DFT results

Within DFT-r2SCAN, a Ga atom (bonded to 6 O; 3.79 Å from the defect) at interstitial H (charge +1; as a hydroxyl; nearest metals Ga at 2.4 Å, Zn at 2.4 Å, Zn at 2.5 Å, Zn at 2.8 Å and Ga at 2.9 Å) in amorphous InGaZnO4 (remark: such values missed their lab check; a learned potential made the glass) is found to have a C_Q(⁷¹Ga) of 11.9 MHz and a quadrupolar asymmetry parameter ηQ of 0.16.